Crystal & Case & Method & Remark & Result \\
\hline
slab model of the monoclinic ZrO2 (111) surface (P21/c, free-standing, 5 cation layers) & 4 O removed per 49 Å² of each surface, with 2 F added in place of each & one-shot HSE06 on r2SCAN+rVV10 orbitals and geometries & not checked against measurements; the k-mesh can miss a band edge & ionisation energy (mean of both faces) 10.57 eV; electron affinity (mean of both faces) 5.09 eV; calculated band gap (counting any surface states) 5.5 eV \\
slab model of the monoclinic HfO2 (011) surface (P21/c, free-standing, 8 cation layers) & with 1 × (2 N in place of 3 O) per side per cell, in-plane cell area 37 Å² & HSE06 on r2SCAN+rVV10 geometries & not checked against measurements; the k-mesh can miss a band edge & ionisation energy (mean of both faces) 5.71 eV; electron affinity (mean of both faces) 1.48 eV; calculated band gap (counting any surface states) 4.2 eV \\
slab model of the monoclinic Hf0.5Zr0.5O2 (111) surface (P21/c, free-standing, 5 cation layers) & ordering: alternating Hf/Zr planes, surface substitution: O → 2 F, substitutions per face per cell: 4, cell area: 49 Å² & r2SCAN+rVV10 & the same calculation in HSE06 missed its lab check; the k-mesh can miss a band edge & ionisation energy (from the bulk band edge, face with the higher vacuum level) 9.87 eV; ionisation energy (from the bulk band edge, face with the lower vacuum level) 9.66 eV \\
free-standing brookite TiO2 nanosheet with (100) faces and 10 cation layers & Miller indices referred to a 9.2 × 5.4 × 5.1 Å cell, clean surface & r2SCAN+rVV10 & not checked against measurements; the k-mesh can miss a band edge & ionisation energy (mean of both faces) 8.02 eV; electron affinity (mean of both faces) 5.33 eV; calculated band gap (counting any surface states) 2.7 eV \\
a free-standing (10-10) film of 6 cation layers cut from wurtzite (P63mc) AlN & 2×1 cell, with 2 NH3 taken up on each face per 31 Å² cell & r2SCAN+rVV10 & the same calculation in HSE06 missed its lab check; sensitive to the arrangement of H; the k-mesh can miss a band edge & ionisation energy (from the bulk band edge, mean of both faces) 5.95 eV \\
a free-standing (100) film of 5 cation layers cut from rutile (P42/mnm) SnO2 & bare & r2SCAN+rVV10 & not checked against measurements; the k-mesh can miss a band edge & ionisation energy (mean of both faces) 8.41 eV; electron affinity (mean of both faces) 6.29 eV; calculated band gap (counting any surface states) 2.1 eV \\
free-standing (110) film of 11 cation layers cut from zinc blende (F-43m) GaN & Miller indices referred to a 4.5 × 4.5 × 4.5 Å cell, clean surface & r2SCAN+rVV10 & not checked against measurements; the k-mesh can miss a band edge & ionisation energy (mean of both faces) 5.98 eV; electron affinity (mean of both faces) 4.08 eV; calculated band gap (counting any surface states) 1.9 eV \\
a free-standing (-201) film of 6 cation layers cut from β (C2/m) Ga2O3 & indexed on a 12.2 × 3.0 × 5.8 Å cell, bare & r2SCAN+rVV10 & the same calculation in HSE06 missed its lab check; the k-mesh can miss a band edge & ionisation energy (from the bulk band edge, mean of both faces) 8.32 eV \\
unsupported monoclinic θ-Al2O3(100) film (C2/m, 6 cation layers) & indexed on a 11.8 × 2.9 × 5.6 Å cell, 2×1 cell, with 2 × (O replaced by 2 F) on each face per 33 Å² cell & one-shot HSE06 on r2SCAN+rVV10 orbitals and geometries & this method missed its lab check; the k-mesh can miss a band edge & ionisation energy (from the bulk band edge, mean of both faces) 9.74 eV \\
6-cation-layer rutile (P42/mnm) GeO2(101) slab in vacuum & cell: 2×1, cell area: 46 Å², H2O uptake: 1 per face per cell & one-shot HSE06 on r2SCAN+rVV10 orbitals and geometries & not checked against measurements; sensitive to the arrangement of H; the k-mesh can miss a band edge & ionisation energy (mean of both faces) 8.70 eV; electron affinity (mean of both faces) 5.35 eV; calculated band gap (counting any surface states) 3.4 eV \\